Simulation summary

We ran PBEsol + Landauer transport on the Σ5 (210)[001] symmetric tilt grain boundary in CsCl-type IrAl (remark: the same calculation in r2SCAN missed its lab check on pure metals' clean boundaries) and found that its areal resistance is 8.42 fΩ m², its electron reflection coefficient R (mean) is 73.5 % and its Landauer G/A is 0.08725 ×10¹⁵ S/m².